First-principles data

| Formula | Symmetry | System | Method | Remark | Result | lab value |
|---|---|---|---|---|---|---|
| tetragonal Rb2ZnCl2Br2 | I4/mmm, #139 | - | PBEsol | doubtful | directionally averaged hole effective mass (harmonic mean) 1.847 mₑ | - |
| monoclinic Ba3Sr3P3ICl2 | Cm, #8 | (001)-plane biaxial strain: -1.2% | PET-OMat-S (machine-learned potential) | - | volume 34.7 Å3/atom | - |
| tetragonal TiNiGe (titanium nickel germanide) | P4/nmm, #129 | - | r²SCAN | doubtful | phonon contribution to the basal-plane electrical resistivity at room temperature 40.07 uOhm cm; c-axis resistivity due to electron-phonon scattering at room temperature 50.62 uOhm cm; electron-phonon interaction constant lambda 0.145; electron MFP at room temperature 8.765 nm | - |
| wolframite indium niobate | - | - | HSE06 | - | computed E_gap 4.82 eV | - |
| hexagonal Zr5Ta intermetallic | P-62m, #189 | lattice fixed to that of Ti5Ta | HSE06 | - | frequency of the lowest Γ-point optical mode (negative values denote imaginary frequencies) -62.36 cm⁻¹ | - |
| VHf2S2Se4 | C2 | - | BEEF-vdW | - | volume 24.8 Å3/atom | - |
| orthorhombic B5N4Sb | Imm2, #44 | - | HSE06 | - | ΔHf -0.23 eV per atom | - |
| cubic Sc3ZnN (scandium zinc nitride) | Pm-3m, #221 | - | PET-OMAD-S (machine-learned potential) | without LO-TO splitting | highest-frequency Γ mode without LO–TO splitting 494 cm⁻¹ | - |
| monoclinic MnSbO2I | P21/m, #11 | lattice fixed to that of CdSbO2I | LDA | - | largest on-site spin moment 4.790 μ_B | - |
| titanium dioxide(B) | - | under uniaxial strain of +0.5% in the [001] direction | HSE06 | - | computed minimum direct energy gap 4.580 eV | unstrained TiO2 (anatase, I41/amd): smallest direct gap = 3.5 eV |
| tetragonal YZrAl intermetallic | P4/nmm, #129 | - | OFR2 | - | density of states within about 0.2 eV of the Fermi energy 1.014 states/eV per atom | - |
| MgLa2SiO6 | R-3 | - | HSE06 | - | computed minimum direct energy gap 5.614 eV | - |
| cubic Cu3PSe4 (copper selenophosphate) | P-43m, #215 | (001)-plane biaxial strain: -1% | PBEsol | - | frequency of the lowest Γ-point optical mode (negative values denote imaginary frequencies) 56.16 cm⁻¹ | - |
| S | P3221 | - | PET-OMat-S+D3(BJ) (machine-learned potential) | doubtful: it relaxed to a cell whose proportions differ from the given one's by over 8% | frequency of the lowest Γ-point optical mode (negative values denote imaginary frequencies) 29.30 cm⁻¹ | - |
| RbBa2TaO5 | Immm | - | r²SCAN+D3(BJ) | - | electron effective mass 1.28 mₑ | - |
| rhombohedral VAu3 intermetallic | R-3m, #166 | - | PET-OMat-S (machine-learned potential) | - | volume 17.5 Å3/atom | - |
| orthorhombic La2ScSn2 intermetallic | Immm, #71 | - | PBEsol | - | frequency of the lowest Γ-point optical mode (negative values denote imaginary frequencies) 65.67 cm⁻¹; electron-phonon interaction constant lambda 0.238; electron MFP at room temperature 4.705 nm | - |
| hcp nickel | P63/mmc, #194 | strained +4.5% in shear between [1-100] and [11-20] | ADP (force field) | without LO-TO splitting | highest-frequency Γ mode without LO–TO splitting 325 cm⁻¹ | - |
| monoclinic Si2C3 | C2/m, #12 | - | HSE06 | - | ΔHf 0.64 eV per atom | - |
| chalcopyrite BeSiAs2 | I-42d, #122 | - | r²SCAN | - | maximum zone-centre phonon frequency ω_max of the modelled cell 555.1 cm⁻¹ | - |
| monoclinic ClF (chlorine monofluoride) | P21/c, #14 | 6 GPa | LDA | - | volume 13.5 Å3/atom | - |
| trigonal GaAl5N3As3 | P3m1, #156 | - | PET-OMat-S (machine-learned potential) | - | second-order elastic constant C44 37.07 GPa; νH 0.320; longitudinal wave speed cL in a polycrystal 5.958 km s⁻¹; polycrystalline transverse sound velocity 3.069 km s⁻¹; Debye temperature from elastic constants 403.9 K | - |
| Tl3BO3 | P63/m | - | r²SCAN | - | static dielectric constant 13.0 | - |
| wurtzite-derived Mg2PN3 | - | +2% biaxial strain parallel to (100), zero out-of-plane strain | PBEsol | - | E(ε) − E(0) 8.952 meV/atom; average of the two in-plane principal stresses (tension taken as positive) 6.618 GPa | - |